Computed values

Formula  Space group  System  Functional  Remark  Result
monoclinic zirconia  -  titanium at the zirconium position, charge +2, spin 1, about C1 symmetry, nucleus: Zr with 7 O at 2.02 to 2.33 Å, 2.33 Å from the atom with the most spin  DFT-HSE06  hardly checked against measurements for such a metal; a lower, rearranged state exists; the isotropic part lacks core polarization  ⁹¹Zr anisotropic hyperfine coupling constant b (A∥ = a + 2b) -0.20 MHz
P42/nmc HfO₂ with 50 cation% Zr layered plane by plane into adjacent cation planes normal to the polar phase's c-axis  -  fully relaxed Hf₁₆Zr₁₆O₆₄ supercell  r²SCAN+rVV10  -  cell volume normalized per cation site 33.26 Å³
bare Rh(111) surface  -  O atom (in CHO2; bonded to H and C) of reacted HCOOH (split into CHO2 (on Rh) and H (on Rh)), areal coverage of 1.01 per square nanometer  RPBE ΔSCF on r²SCAN+rVV10 geometries  other products may be lower  O 1s core-level binding energy (CLBE, Fermi-level reference, aligned to one measured peak) 532.83 eV
diamond cubic silicon  Fd3̄m  antimony–boron complex (Sb_{Si}–B_{Si}), lowest-energy structure taken separately for each charge  DFT-r2SCAN  -  P_min (q = 0), lowest principal value of the elastic dipole tensor P_ij (P > 0 for expansion) -3.8 eV; middle principal value of the elastic dipole tensor P_ij at q = 0 (positive = expands the crystal) -3.8 eV; P_1 in the 0 charge state (elastic dipole principal values ordered P_1 ≥ P_2 ≥ P_3, positive for dilatation of the crystal) -2.3 eV
reaction Ti(N(CH3)2)4(g) + 3 [Al(CH3)2Cl]2(g) + 5/2 H2(g) → Al3Ti(s) + 3 Al(CH3)Cl2(g) + 4 CH3NCH2(g) + 9 CH4(g)  -  -  ωB97M-V with measured sublimation enthalpies and rev-vdW-DF2's formation energy of the solid  this method missed its lab check  ΔH_rxn(298 K) 3.37 eV
bixbyite indium oxide  Ia3̄  copper at the indium position, charge +1, spin 3/2, on the In site with 6 O at a mean 2.18 Å, about C1 symmetry, nucleus: In with 6 O at 2.11 to 2.26 Å, 3.97 Å from the atom with the most spin  r²SCAN on HSE06 geometries  the ground state is unsure; the isotropic part lacks core polarization  isotropic part of the ¹¹⁵In hyperfine interaction -51.8 MHz; ¹¹⁵In anisotropic HF coupling A_aniso (A∥ = A_iso + 2A_aniso) -0.95 MHz
the reaction cyclo[CH(SiCl)CHCHCHCH]* → cyclo[CH(Si)CHCHCHCH]* + Cl* on Si-terminated hexagonal MoSi2(10-11)  -  -  harmonic transition-state theory on rev-vdW-DF2  this method missed its lab check on barriers  log10(k_f/s⁻¹) at 200 °C 9.4; log10(k_f/s⁻¹) at 300 °C 9.9; log10(k_f/s⁻¹) at 400 °C 10.3; log10 of the reverse rate constant in s⁻¹ at 300 °C, per site at unit coverages 5.9
amorphous In-Zn oxide (In:Zn = 1:2)  -  O atom (bonded to 1 In and 3 Zn; 3.62 Å from the defect) at interstitial H (charge +1; as a hydroxyl; nearest metals Zn at 2.5 Å, In at 2.5 Å, In at 2.7 Å, In at 2.7 Å and In at 2.8 Å)  LAK on r²SCAN geometries  such values missed their lab check; a learned potential made the glass  ¹⁷O quadrupolar coupling constant C_Q -4.13 MHz
melt-quenched amorphous InGaZnO₄ (quench rate 3 K/ps)  -  Ga atom (neighbours O at 1.84, 1.85, 1.85 and 1.88 Å; nearest metal Zn at 2.92 Å; 2.62 Å from the defect) at interstitial H (charge 0; as H on metal; nearest metals Zn at 1.7 Å, Ga at 2.1 Å, Ga at 2.6 Å, In at 2.9 Å and In at 3.3 Å)  LAK on r²SCAN geometries  a learned potential made the glass; the structure isn't a minimum in HSE06; this form is never the stable one in HSE06  local s spin magnetization inside the PAW sphere -0.002 electrons; n_p↑ − n_p↓ within the atomic PAW sphere -0.004 electrons; local d spin magnetization in the PAW sphere -0.001 electrons
gaseous TiClBr  -  name: bromochlorotitanium  ωB97M-V//ωB97X-D3(BJ)  -  first vertical ionization energy 8.44 eV
a-Al₂O₃ surface, F surface density 7.2 nm⁻²  -  reaction Al(OCH3)* + F* + CH3OH(g) → Al(OCH3)2* + HF(g) at a top Al atom (originally bonded to 2 O and 2 F), periodic surface cell, 1.11 nm² in area  HSE06-D3(BJ)//r²SCAN+rVV10  not checked against measurements; one patch of a glass that a learned potential made; the surface is metastable, as it has a lower form  reaction energy for uptake of the ligand 0.49 eV
the aqueous cleavage of the B-N bond of B(OH)2-NHSiH3 (a cluster model of SiBN) by OH⁻  -  3 further explicit waters, etchant at 1 mol/L, associative path  LC-ωPBE-D3(BJ)/SMD//B3LYP-D4  this method missed its lab check  Gibbs free energy of the reactant complex relative to the separated reactants at 25 °C 7.8 kJ mol⁻¹; G_rel of the B–O bond-forming, H-transfer transition state TS1 (25 °C, zero at separated reactants) 60.8 kJ mol⁻¹; G_rel of the 1st intermediate (adduct, T = 25 °C, referenced to separated reactants) 17.1 kJ mol⁻¹; Gibbs free energy of the second transition state (H transfer) relative to the separated reactants at 25 °C 33.8 kJ mol⁻¹; Gibbs free energy of the second intermediate (adduct) relative to the separated reactants at 25 °C 32.9 kJ mol⁻¹; ΔG‡ for B-N bond cleavage via TS3 measured from the separated reactants at 25 °C 39.0 kJ mol⁻¹
gas-phase dissociation SeHMe → SeMe + H  -  -  PBE0-D3(BJ)//ωB97X-D3(BJ)  not checked against measurements  bond dissociation energy D_0 3.09 eV
amorphous SiO₂ surface with an OH density of 4.1 nm⁻²  -  reaction O-H* + Hf(NMe2)4 → O-Hf(NMe2)3* + HNMe2 (Hf(NMe2)4 = tetrakis(dimethylamido)hafnium) at a full inhibitor layer of 2,2,6,6-tetramethyl-3,5-heptanedione (enol) (bound by Hthd + OH* → C11H19O2* + H2O; 1.4 per nm²), 1.45 nm² of surface per supercell  r²SCAN+rVV10  not checked against measurements; from a constrained structure, not a true saddle; one patch of a glass that a learned potential made; the reference layer relaxed to a lower form; the slab has a lower form  transition-state energy relative to the separated reactants 0.34 eV; activation barrier from the adsorbed state 1.23 eV
MgF2(110)  -  reaction Mg* + F* + SiCl4(g) → MgCl* + SiFCl3(g) at a top Mg atom (originally bonded to 5 F), 1.58 nm² cell  rev-vdW-DF2//r²SCAN+rVV10  not checked against measurements; a state may be metastable  reaction energy for uptake of the ligand 0.43 eV
an isolated pair of neutral He and Mo atoms  -  lowest electronic state found, classical scattering by the repulsive part of the potential, by centre-of-mass energy  scalar-relativistic CCSD(T)  not checked against measurements  MTCS at 100 eV 1.60 Å²; MTCS at 300 eV 0.811 Å²; MTCS at 1000 eV 0.325 Å²; MTCS at 3000 eV 0.113 Å²
wurtzite GaN  P63mc  interstitial O, net spin 1 μB at charge -1 and 0 μB at charge -2, in a metastable form at charge -1  DFT-r2SCAN  one charge is never the lowest (negative U)  mass-weighted displacement ΔQ between charge states -1 and -2 2.39 amu^½ Å; largest single-atom relaxation between charge states -1 and -2 0.17 Å
pristine Co(0001)  -  reaction Mo(MeCp)(CO)2(NO) → Mo(MeCp)(CO)(NO)* + CO* (Mo(MeCp)(CO)2(NO) = dicarbonyl(methylcyclopentadienyl)(nitrosyl)molybdenum), 0.84 nm² of surface per supercell  r²SCAN+rVV10  -  partial charge of the reacting Co atom at the transition state from Bader analysis 0.11 e; partial charge of the reacting Mo atom at the transition state from Bader analysis 1.35 e; partial charge of the reacting C atom at the transition state from Bader analysis 0.58 e
otherwise H-covered Si0.5Ge0.5(001)-2×1, strained to the lattice of Si (−2.0%)  -  reaction SiH2Cl2(g) → SiH2Cl* + Cl* (dissociative adsorption; SiH2Cl goes to the Ge atom and Cl to the Si atom) at the two atoms of one dimer (bare Si and bare Ge), 2.36 nm² cell  HSE06-D3(BJ)//r²SCAN+rVV10 with a ωB97M-V cluster correction  not checked against measurements; one random arrangement of the alloy  precursor-state adsorption energy before reaction (negative = bound) -0.53 eV; reaction energy relative to the separated reactants -2.21 eV
the aqueous equilibrium [Pd(H2O)4]²⁺ + NH3 ⇌ [Pd(NH3)(H2O)3]²⁺ + H2O  -  -  DLPNO-CCSD(T)/CBS//B3LYP-D4 plus ωB97M-V/SMD solvation with no outer waters  the same calculation in ωB97M-V/SMD missed its lab check; the method's mean absolute error on like measurements is 9.5 log units  decadic logarithm of the complexation constant at 25 °C 15.7
interstitial N at the coincidence interface of Si-terminated CoSi2(111) with two sheets of graphene  -  interfacial area of 1.10 nm² per solute, 3:7 surface-cell matching, rotated 10.9°, strains of 0.1% and 0.1% applied to the graphene  rev-vdW-DF2  the same calculation in r2SCAN missed its lab check; an idealized interface, with no sites tried inside the graphene  Rice-Wang change in work of separation per solute atom, solute on the CoSi₂ fracture surface (negative if embrittling) 0.01 eV
amorphous Ta₂O₅ surface with an OH density of 4.7 nm⁻²  -  RuO4 adsorbed, surface cell area 1.27 nm², p = 10 Pa  transition-state theory on r²SCAN+rVV10  not checked against measurements; one patch of a glass that a learned potential made; the slab has a lower form  log10 of the fractional coverage of physisorbed or chemisorbed intact molecules in equilibrium with the gas at 250 °C, not counting reactions -5.2
gas-phase dissociation GeMe3(OtBu) → GeMe3 + OtBu  -  -  ωB97M-V//ωB97X-D3(BJ)  not checked against measurements  bond dissociation energy D_0 4.02 eV
(100)-oriented β-ZrF₄ surface  -  reaction Zr(dmae)* + F* + Hdmae(g) → Zr(dmae)2* + HF(g) (dmae = 2-dimethylaminoethoxide) at a top Zr atom (originally bonded to 6 F), periodic surface cell, 1.54 nm² in area  RPBE//r²SCAN+rVV10  not checked against measurements; a state may be metastable  reaction energy for uptake of the ligand 1.18 eV
amorphous indium-zinc oxide (2:1 In:Zn)  -  In atom (neighbours O at 2.05, 2.13, 2.13, 2.13 and 2.20 Å; nearest metal In at 3.24 Å; 4.84 Å from the defect) at an O vacancy (charge +1; the missing O was bonded to 3 In and 1 Zn; nearest metals In at 1.8 Å, In at 2.2 Å, Zn at 2.2 Å, In at 2.8 Å and In at 3.6 Å)  DFT-r2SCAN  a learned potential made the glass; it may ionize in a larger cell; this form is never the stable one in HSE06  local s spin magnetization inside the PAW sphere 0.003 electrons; n_p↑ − n_p↓ within the atomic PAW sphere 0.002 electrons; local d spin magnetization in the PAW sphere 0.001 electrons
zinc-blende indium phosphide  F4̄3m  bismuth at the phosphorus position, uncharged  PBEsol (partly with r²SCAN force constants) + T-matrix  not checked against measurements  frequency of resonant phonon scattering 1.1 THz
gas-phase dissociation RhMe(CO)3⁻ → Rh(CO)3⁻ + CH3  -  -  ωB97M-V//ωB97X-D3(BJ)  not checked against measurements  ΔE_diss(0 K) 1.11 eV
pristine W(110)  -  reaction [C8H20NSi]* + Hf(NMe2)4 → NMe2* + [C8H20NSi]Hf(NMe2)3* (Hf(NMe2)4 = tetrakis(dimethylamido)hafnium) at a full inhibitor layer of butyl(dimethylamino)dimethylsilane (bound by SiMe2(nBu)(NMe2) → SiC8H20N* + ½ H2; 2.0 per nm²), less one molecule per cell,, surface cell area 1.48 nm², p = 10 Pa  transition-state theory on r²SCAN+rVV10  not checked against measurements; an unconfirmed saddle; with estimated vibrations  log10 of the frequency factor for reaction of the adsorbed molecule in s⁻¹ at 250 °C 8.5; log10 of the forward rate constant from the adsorbed state (s⁻¹) at 250 °C -9.7
a 3-atom Pt cluster on Pt(111)  -  lowest form found, unreacted with the surface  r²SCAN+rVV10  this method missed its lab check; the program warned about an electronic state  energy per atom to break the cluster up completely into isolated adatoms on the surface 0.35 eV; adatom detachment energy (one atom, final state an isolated adatom) 0.74 eV; per-atom energy with the bulk metal as zero 0.91 eV; average binding energy per atom of the supported cluster, free-atom reference (positive = bound) 5.19 eV
Al(CH₃CH(CH₂)CH₃)F* → Al(CH₃CH(CH₂)CH₃)* + F* on Al-terminated RuAl(100)  -  -  harmonic transition-state theory on RPBE//rev-vdW-DF2  -  log10(k_f/s⁻¹) at 200 °C 4.3; log10(k_f/s⁻¹) at 300 °C 5.9; log10(k_f/s⁻¹) at 400 °C 7.0; log10 of the reverse rate constant in s⁻¹ at 300 °C, per site at unit coverages 10.0
isolated Cr atom on unsupported graphene with a tetravacancy centred on one C site, its three neighbours also missing  -  at its final position after adsorption  r²SCAN+rVV10  this method missed its lab check  out-of-plane distance from the centre plane of the sheet 0.00 Å
hydrogenated amorphous SiC with 42 atomic percent hydrogen (simulated as Si₄₀C₄₄H₆₀)  -  reaction Si-CH3 + HCl → Si-Cl + CH4 of one molecule with one Si-CH3 bond, at one 1.88 Å bond picked for a low transition state and as typical, with the attacked Si bonded to 4 C, and the leaving C to 3 H and 1 Si at angles of 106°, 108° and 120° to the bond  PBE0-D3(BJ) on r²SCAN+rVV10 geometries  barely checked against measurements; the glass is a bond-switching model; probably about 0.2 eV too low, to judge by coupled cluster on molecules; a higher saddle may lie on the way  TS energy (relative to the isolated molecule and bare glass) 1.17 eV; energy barrier relative to the most stable pre-reaction complex at the bond 0.98 eV